{"compound": "Sb_(Ge,Si) at the CoSi2(001)/Si0.5Ge0.5(001) interface", "system": "0.81×10¹⁴ per cm²", "method": "DFT-r2SCAN", "remark": "a nearly equal site gives another shift; the contact is strongly strained; an idealized interface; this method failed its lab check", "energy to transfer the dopant from the Si0.5Ge0.5 interior to the interface [eV]": -0.50, "energy to transfer the dopant from the CoSi2 interior to the interface [eV]": -0.70}